Calculated properties

Task: estimate the optB88-vdW//rev-vdW-DF2 result for the bond-breaking step SiH₄* → SiH₃* + hydrogen adatom on molybdenum (110) with a preadsorbed (CH₃)₃CN density of 2.9 nm⁻² (slab area 1.75 × 10⁻¹⁴ cm² per cell) (remark: the same calculation in rev-vdW-DF2 missed its lab check on clean surfaces' barriers).
Answer: apparent activation energy relative to the gas-phase reactant -1.91 eV